Simulation summary

PCl3 on clean Ge(100)-p(2×2) with buckled dimers (coverage 0.78 per nm², intact) was studied in r2SCAN+rVV10 (remark: at best metastable, as a reacted form is lower in r2SCAN+rVV10), where its shortest P(adsorbate)-Ge(surface) bond length equals 2.38 Å and its largest adsorption-induced change in P-Cl bond length equals -0.032 Å.